Ba2YGaTe5 (space group Cmc21) | a search for surface states (r2SCAN+rVV10) | calculated in-gap extent of unoccupied surface states below the bulk CBM 0.00 eV | calculated band gap narrowing due to occupied surface states 0.59 eV | calculated total extent of surface states into the band gap 0.59 eV
Ga2CuAgTe2Se2 (space group C2) | a search for surface states (r2SCAN+rVV10) (remark: may differ on a face or cut of like energy) | calculated in-gap extent of unoccupied surface states below the bulk CBM 0.00 eV | calculated band gap narrowing due to occupied surface states 0.00 eV | calculated total extent of surface states into the band gap 0.00 eV
MgSb2Te4 (space group R-3m) | a search for surface states (r2SCAN+rVV10) | calculated in-gap extent of unoccupied surface states below the bulk CBM 0.00 eV | calculated band gap narrowing due to occupied surface states 0.00 eV | calculated total extent of surface states into the band gap 0.00 eV
CdSbP (space group C2) | a search for surface states (r2SCAN+rVV10) (remark: may differ on a face or cut of like energy) | calculated in-gap extent of unoccupied surface states below the bulk CBM 0.00 eV | calculated band gap narrowing due to occupied surface states 0.00 eV | calculated total extent of surface states into the band gap 0.00 eV
SnPb4S5 (space group I4/mmm) | a search for surface states (r2SCAN+rVV10) (remark: may differ on a face or cut of like energy) | calculated in-gap extent of unoccupied surface states below the bulk CBM 0.00 eV | calculated band gap narrowing due to occupied surface states 0.00 eV | calculated total extent of surface states into the band gap 0.00 eV
rhombohedral In2O3 | a search for surface states (r2SCAN) (remark: may differ on a face or cut of like energy) | calculated in-gap extent of unoccupied surface states below the bulk CBM 0.00 eV | calculated band gap narrowing due to occupied surface states 0.36 eV | calculated total extent of surface states into the band gap 0.36 eV
InScO3 (space group R3c) | a search for surface states (r2SCAN) | calculated in-gap extent of unoccupied surface states below the bulk CBM 0.22 eV | calculated band gap narrowing due to occupied surface states 0.70 eV | calculated total extent of surface states into the band gap 0.92 eV
AlMg2AgTe4 (space group I-42m) | a search for surface states (r2SCAN+rVV10) (remark: may differ on a face or cut of like energy) | calculated in-gap extent of unoccupied surface states below the bulk CBM 0.14 eV | calculated band gap narrowing due to occupied surface states 0.00 eV | calculated total extent of surface states into the band gap 0.14 eV
W2TiO8 (space group C2/c) | a search for surface states (r2SCAN) | calculated in-gap extent of unoccupied surface states below the bulk CBM 0.02 eV | calculated band gap narrowing due to occupied surface states 0.05 eV | calculated total extent of surface states into the band gap 0.08 eV
ordered In0.5Al0.5Sb (space group P-4m2) | a search for surface states (r2SCAN+rVV10) (remark: may differ on a face or cut of like energy) | calculated in-gap extent of unoccupied surface states below the bulk CBM 0.23 eV | calculated band gap narrowing due to occupied surface states 0.00 eV | calculated total extent of surface states into the band gap 0.23 eV
CaRh2O4 (space group Pnma) | a search for surface states (r2SCAN) (remark: may differ on a face or cut of like energy) | calculated in-gap extent of unoccupied surface states below the bulk CBM 0.33 eV | calculated band gap narrowing due to occupied surface states 0.36 eV | calculated total extent of surface states into the band gap 0.69 eV
ordered Mg0.25Cd0.5Zn0.25Te (space group I-4) | a search for surface states (r2SCAN) (remark: may differ on a face or cut of like energy) | calculated in-gap extent of unoccupied surface states below the bulk CBM 0.00 eV | calculated band gap narrowing due to occupied surface states 0.00 eV | calculated total extent of surface states into the band gap 0.00 eV
Ba2SiTe4 (space group P2_1/m) | a search for surface states (r2SCAN+rVV10) (remark: may differ on a face or cut of like energy) | calculated in-gap extent of unoccupied surface states below the bulk CBM 0.00 eV | calculated band gap narrowing due to occupied surface states 0.00 eV | calculated total extent of surface states into the band gap 0.00 eV
Pb6SnO8 (space group F-43m) | a search for surface states (r2SCAN) | calculated in-gap extent of unoccupied surface states below the bulk CBM 0.00 eV | calculated band gap narrowing due to occupied surface states 0.27 eV | calculated total extent of surface states into the band gap 0.27 eV
SrB2S4 (space group P2_1/c) | a search for surface states (r2SCAN) | calculated in-gap extent of unoccupied surface states below the bulk CBM 0.01 eV | calculated band gap narrowing due to occupied surface states 0.00 eV | calculated total extent of surface states into the band gap 0.01 eV
TaZn2N3 (space group Cmc2_1) | a search for surface states (r2SCAN) | calculated in-gap extent of unoccupied surface states below the bulk CBM 0.09 eV | calculated band gap narrowing due to occupied surface states 0.07 eV | calculated total extent of surface states into the band gap 0.16 eV
Al4Cu3AgTe8 (space group P1) | a search for surface states (r2SCAN+rVV10) (remark: may differ on a face or cut of like energy) | calculated in-gap extent of unoccupied surface states below the bulk CBM 0.14 eV | calculated band gap narrowing due to occupied surface states 0.00 eV | calculated total extent of surface states into the band gap 0.14 eV
monoclinic Al2SrO4 | a search for surface states (r2SCAN) (remark: may differ on a face or cut of like energy) | calculated in-gap extent of unoccupied surface states below the bulk CBM 0.11 eV | calculated band gap narrowing due to occupied surface states 1.08 eV | calculated total extent of surface states into the band gap 1.19 eV
Pt3CaO6 (space group Cmmm) | a search for surface states (r2SCAN) | calculated in-gap extent of unoccupied surface states below the bulk CBM 0.39 eV | calculated band gap narrowing due to occupied surface states 0.00 eV | calculated total extent of surface states into the band gap 0.31 eV
MoIn2O6 (space group P4_2/mnm) | a search for surface states (r2SCAN) (remark: may differ on a face or cut of like energy) | calculated in-gap extent of unoccupied surface states below the bulk CBM 0.00 eV | calculated band gap narrowing due to occupied surface states 0.34 eV | calculated total extent of surface states into the band gap 0.34 eV
Ti3PbO7 (space group P2_1/m) | a search for surface states (r2SCAN) | calculated in-gap extent of unoccupied surface states below the bulk CBM 0.00 eV | calculated band gap narrowing due to occupied surface states 0.00 eV | calculated total extent of surface states into the band gap 0.00 eV
orthorhombic TaAgO3 | a search for surface states (r2SCAN) (remark: may differ on a face or cut of like energy) | calculated in-gap extent of unoccupied surface states below the bulk CBM 0.00 eV | calculated band gap narrowing due to occupied surface states 0.35 eV | calculated total extent of surface states into the band gap 0.35 eV
Y2O4 (space group C2/m) | a search for surface states (r2SCAN) (remark: may differ on a face or cut of like energy) | calculated in-gap extent of unoccupied surface states below the bulk CBM 0.04 eV | calculated band gap narrowing due to occupied surface states 0.52 eV | calculated total extent of surface states into the band gap 0.56 eV
Sc2La2SrO7 (space group I4/mmm) | a search for surface states (r2SCAN) (remark: may differ on a face or cut of like energy) | calculated in-gap extent of unoccupied surface states below the bulk CBM 0.00 eV | calculated band gap narrowing due to occupied surface states 0.13 eV | calculated total extent of surface states into the band gap 0.14 eV
Hf4BaN6 (space group Cmcm) | a search for surface states (r2SCAN) | calculated in-gap extent of unoccupied surface states below the bulk CBM 0.00 eV | calculated band gap narrowing due to occupied surface states 0.28 eV | calculated total extent of surface states into the band gap 0.28 eV
chalcopyrite MgSiAs2 | a search for surface states (r2SCAN+rVV10) (remark: may differ on a face or cut of like energy) | calculated in-gap extent of unoccupied surface states below the bulk CBM 0.38 eV | calculated band gap narrowing due to occupied surface states 0.00 eV | calculated total extent of surface states into the band gap 0.38 eV
Cu2MgSiSe4 (space group Pmn21) | a search for surface states (r2SCAN) | calculated in-gap extent of unoccupied surface states below the bulk CBM 0.00 eV | calculated band gap narrowing due to occupied surface states 0.00 eV | calculated total extent of surface states into the band gap 0.00 eV
CdMg2O3 (space group P-3m1) | a search for surface states (r2SCAN) | calculated in-gap extent of unoccupied surface states below the bulk CBM 0.23 eV | calculated band gap narrowing due to occupied surface states 0.00 eV | calculated total extent of surface states into the band gap 0.23 eV
Mg2SrAs2 (space group P-3m1) | a search for surface states (r2SCAN) | calculated in-gap extent of unoccupied surface states below the bulk CBM 0.00 eV | calculated band gap narrowing due to occupied surface states 0.00 eV | calculated total extent of surface states into the band gap 0.00 eV
SnSrS3 (space group Pnma) | a search for surface states (r2SCAN+rVV10) (remark: may differ on a face or cut of like energy) | calculated in-gap extent of unoccupied surface states below the bulk CBM 0.00 eV | calculated band gap narrowing due to occupied surface states 0.33 eV | calculated total extent of surface states into the band gap 0.33 eV
β-SrCN2 | a search for surface states (r2SCAN) | calculated in-gap extent of unoccupied surface states below the bulk CBM 0.00 eV | calculated band gap narrowing due to occupied surface states 0.20 eV | calculated total extent of surface states into the band gap 0.20 eV
AgZnInTe3 (space group Cm) | a search for surface states (r2SCAN) (remark: may differ on a face or cut of like energy; a narrow gap among heavy atoms, without spin-orbit coupling) | calculated in-gap extent of unoccupied surface states below the bulk CBM 0.00 eV | calculated band gap narrowing due to occupied surface states 0.00 eV | calculated total extent of surface states into the band gap 0.00 eV